Simulation summary

| crystal | system | method | remark | computed change in the band gap on doping (between the host-like band edges) [eV] |
|---|---|---|---|---|
| α-Ga₂O₃ (R-3c) with Mo/(Mo+Ga) = 3.12% (1.3×10²¹ cm⁻³) | periodic array of neutral dopants, at the undoped r2SCAN lattice, no spin-orbit coupling | TASK on r2SCAN geometries | not checked against measurements; other states lie between the host-like edges | 0.130 |
| germanium-doped InSb (F-43m) with a dopant concentration of 4.5×10²⁰ atoms/cm³ (3.12% of the indium replaced) | periodic array of neutral dopants, at the undoped r2SCAN+rVV10 lattice, no spin-orbit coupling | r2SCAN | the same calculation in HSE06 missed its lab check; the doped cell's gap is inverted | -0.196 |
| 4H polytype of SiC (P6₃mc) in which vanadium occupies 1.56% of the silicon sites (7.6×10²⁰ dopants per cm³) | periodic array of neutral dopants, site beside 4 C (quasi-cubic), at the undoped r2SCAN lattice, site symmetry m, no spin-orbit coupling | TASK on r2SCAN geometries | not checked against measurements; another form is close in energy, and other methods may prefer it; other states lie between the host-like edges | 0.034 |
| AlN (space group P63mc) doped with 1.3×10²¹ cm⁻³ Bi (2.78% of the N sublattice) | periodic array of neutral dopants, at the undoped r2SCAN lattice, no spin-orbit coupling | TASK on r2SCAN geometries | the same calculation in HSE06 missed its lab check; other states lie between the host-like edges | 0.018 |
| GaAlAs₂:Zn (P-4m2, [Zn] = 3.4×10²⁰ cm⁻³, 3.12% of Ga sites) | ordered alloy, periodic array of neutral dopants, at the undoped r2SCAN lattice, no spin-orbit coupling | TASK on r2SCAN geometries | the same calculation in HSE06 missed its lab check | -0.018 |
| 2H-MoS₂ (P63/mmc) with a substitutional Cl_S density of 7.7×10²⁰ cm⁻³ (2.08% of the S sublattice) | bulk layered crystal, periodic array of neutral dopants, at the undoped r2SCAN+rVV10 lattice, site symmetry m, no spin-orbit coupling | TASK on r2SCAN+rVV10 geometries | not checked against measurements; another form is close in energy, and other methods may prefer it; other states lie between the host-like edges; the band edge that is followed isn't the host's outermost in this method | 0.002 |
| MgZnO₂ (space group 26, Pmc2₁) with an Si concentration of 6.6×10²⁰ cm⁻³ on Mg sites (3.12% of them) | ordered alloy, periodic array of neutral dopants, at the undoped r2SCAN lattice, no spin-orbit coupling | LAK on r2SCAN geometries | the same calculation in HSE06 missed its lab check | -0.103 |
| SrTiO₃ in the cubic Pm-3m structure with 12.5% of the Ti atoms replaced by Hf (2.1×10²¹ cm⁻³) | periodic array of neutral dopants, at the undoped r2SCAN lattice, no spin-orbit coupling | HSE06 on r2SCAN geometries | this method missed its lab check; forms that distort the whole host were lower | 0.117 |